Computed values

With r²SCAN+rVV10 with HSE06 band edges, we obtain for an antimony-on-cadmium substitution in wurtzite CdSe (μ_i = μ_i(pure element) for every species) (remark: not checked against measurements) a formation energy for E_F in the middle of the band gap of 1.77 eV and a stable charge state q at midgap E_F of 1 e.
Calculations on a bismuth-on-zirconium substitution in zircon-type ZrSiO4 (μ_i = μ_i(pure element) for every species) with rev-vdW-DF2 with HSE06 band edges (remark: not checked against measurements) yield a formation energy for E_F in the middle of the band gap of 7.85 eV and a stable charge state q at midgap E_F of -1 e.
With HSE06, we obtain for Sn on In's site in ZnInGaO4 in R3m (with the pure elements as reservoirs) (remark: not checked against measurements) a formation energy for E_F in the middle of the band gap of -1.02 eV, a stable charge state q at midgap E_F of 1 e and a defect formation energy at the valence band maximum (q = +1) of -2.54 eV.
With rev-vdW-DF2 with HSE06 band edges, we obtain for aluminum in an interstitial position in diamond-cubic Ge (μ_i = μ_i(pure element) for every species) (remark: an unsure finite-size correction; a lower state may be missing; not checked against measurements) a formation energy for E_F in the middle of the band gap of 2.70 eV and a stable charge state q at midgap E_F of 1 e.
With HSE06, we obtain for a gallium-on-aluminum substitution in Al7InN8 in #8 (ordered alloy, Wyckoff position 2a, coordinated by 4 N at an average distance of 1.91 Å, chemical potentials referenced to the elemental phases) (remark: not checked against measurements) a formation energy for E_F in the middle of the band gap of 1.83 eV, a stable charge state q at midgap E_F of 0.00 e and a defect formation energy at the valence band maximum (q = 0) of 1.83 eV.
Calculations on Co on Mg's site in MgO in Fm-3m (with the pure elements as reservoirs) with rev-vdW-DF2 with HSE06 band edges (remark: not checked against measurements) yield a formation energy for E_F in the middle of the band gap of 4.48 eV and a stable charge state q at midgap E_F of 0.00 e.
Calculations on a tungsten-on-germanium substitution in zinc blende GeSi (μ_i = μ_i(pure element) for every species) with rev-vdW-DF2 with HSE06 band edges (remark: not checked against measurements) yield a formation energy for E_F in the middle of the band gap of 3.55 eV and a stable charge state q at midgap E_F of 0.00 e.
Calculations on a gallium-on-niobium substitution in ζ-Nb2O5 (μ_i = μ_i(pure element) for every species) with HSE06 (remark: a hybrid suits this metal reservoir poorly; not checked against measurements) yield a formation energy for E_F in the middle of the band gap of 5.78 eV, a stable charge state q at midgap E_F of -2 e, a defect formation energy at the valence band maximum (q = 0) of 7.51 eV, a defect formation energy at the valence band maximum (q = -1) of 8.62 eV and a defect formation energy at the valence band maximum (q = -2) of 9.95 eV.
Calculations on an antimony-on-zirconium substitution in ZrHfO4 in #65 (μ_i = μ_i(pure element) for every species) with r²SCAN with HSE06 band edges (remark: not checked against measurements) yield a formation energy for E_F in the middle of the band gap of 6.53 eV and a stable charge state q at midgap E_F of 1 e.
With HSE06, we obtain for a ruthenium-on-carbon substitution in 3C-SiC (μ_i = μ_i(pure element) for every species) (remark: a hybrid suits this metal reservoir poorly; not checked against measurements) a formation energy for E_F in the middle of the band gap of 4.78 eV, a stable charge state q at midgap E_F of 0.00 e, a defect formation energy at the valence band maximum (q = +2) of 3.34 eV, a defect formation energy at the valence band maximum (q = +1) of 3.91 eV and a defect formation energy at the valence band maximum (q = 0) of 4.78 eV.
With rev-vdW-DF2 with HSE06 band edges, we obtain for a carbon-on-boron substitution in h-BN (μ_i = μ_i(pure element) for every species) (remark: not checked against measurements) a formation energy for E_F in the middle of the band gap of 3.56 eV and a stable charge state q at midgap E_F of 1 e.
With r²SCAN with HSE06 band edges, we obtain for a zirconium-on-barium substitution in tetragonal TiBaO3 in #99 (μ_i = μ_i(pure element) for every species) (remark: the perfect host is probably unstable at 0 K; not checked against measurements) a formation energy for E_F in the middle of the band gap of -1.68 eV and a stable charge state q at midgap E_F of 2 e.
Calculations on a ruthenium-on-hafnium substitution in 1T-HfS2 (μ_i = μ_i(pure element) for every species) with HSE06 (remark: a hybrid suits this metal reservoir poorly; not checked against measurements) yield a formation energy for E_F in the middle of the band gap of 4.57 eV, a stable charge state q at midgap E_F of -1 e, a defect formation energy at the valence band maximum (q = 0) of 4.89 eV, a defect formation energy at the valence band maximum (q = -1) of 5.48 eV and a defect formation energy at the valence band maximum (q = -2) of 6.78 eV.
With r²SCAN with HSE06 band edges, we obtain for platinum in an interstitial position in sinoite (Si2ON2) (μ_i = μ_i(pure element) for every species) (remark: a lower state may be missing; not checked against measurements) a formation energy for E_F in the middle of the band gap of 4.49 eV and a stable charge state q at midgap E_F of 0.00 e.
With HSE06, we obtain for a phosphorus-on-hafnium substitution in ferroelectric orthorhombic HfO2 (μ_i = μ_i(pure element) for every species) (remark: a hybrid suits this metal reservoir poorly; not checked against measurements) a formation energy for E_F in the middle of the band gap of 6.90 eV, a stable charge state q at midgap E_F of 1 e, a defect formation energy at the valence band maximum (q = +1) of 3.86 eV and a defect formation energy at the valence band maximum (q = -1) of 10.53 eV.
Calculations on Si on Ga's site in beta-Ga2O3 in C2/m (on the 4i site with 4 O neighbours at a mean 1.85 Å, with the pure elements as reservoirs) with r²SCAN with HSE06 band edges (remark: not checked against measurements) yield a formation energy for E_F in the middle of the band gap of -3.27 eV and a stable charge state q at midgap E_F of 1 e.